Computed values

banalsite (Al4BaNa2Si4O16) [Iba2, no. 45] (T = 300 K) was studied in r2SCAN, where its lattice thermal conductivity (a) equals 2.6 W/(m K), its lattice thermal conductivity (b) equals 2.7 W/(m K) and its lattice thermal conductivity (c) equals 2.9 W/(m K). Within r2SCAN+rVV10, molybdenum(IV) selenide [P-6m2, no. 187] is found to have a nearest neighbours (Mo–Se) of 2.53 Å. Within r2SCAN, CdCu2SiSe4 [I-42m, no. 121] (T = 300 K) is found to have a lattice thermal conductivity (a) of 3.5 W/(m K), a lattice thermal conductivity (b) of 3.5 W/(m K) and a lattice thermal conductivity (c) of 3.1 W/(m K). Within r2SCAN, NdP3O9·3H2O [P-6, no. 174] is found to have a powder d of 0.16 pm/V, a largest d with pump and harmonic polarised alike of 0.24 pm/V and a Miller ratio of 0.046 pm/V.